{"compound": "periclase (MgO)", "system": "biaxially strained by +2.4% in the (111) plane", "method": "GGA-PBE", "strain energy [meV per atom]": 11.95, "average in-plane stress (tensile positive) [GPa]": 8.281}
{"compound": "ilmenite-type MgGeO3", "space_group": "R-3", "system": "+1.5% uniaxial strain along [11-20]", "method": "LDA", "strain energy [meV per atom]": 1.900, "stress along the uniaxial loading direction (positive for tension) [GPa]": 4.549}
{"compound": "SnSiGe2", "space_group": "I-42d", "system": "-3% biaxial strain in the (001) plane", "method": "SCAN", "strain energy [meV per atom]": 18.69, "average in-plane stress (tensile positive) [GPa]": -4.178}
{"compound": "trigonal YOF", "system": "biaxially strained by +2.4% in the (0001) plane", "method": "PET-MAD-S 1.6 (machine-learned potential)", "strain energy [meV per atom]": 10.28, "average in-plane stress (tensile positive) [GPa]": 4.968}